DFT results

## MnFe2Si (Fm-3m), +1.6% biaxial strain in the (110) plane, other dimensions held
PET-OMat-S (machine-learned potential) results
energy relative to the unstrained cell: 10.54 meV/atom
mean in-plane stress, positive in tension: 9.241 GPa

## As4 In5 Sb1 (R3m), +1.5% [11-20] uniaxial strain, lateral dimensions fixed
GFN1-xTB (tight binding) results
energy relative to the unstrained cell: -0.553 meV/atom
uniaxial stress, positive in tension: 1.571 GPa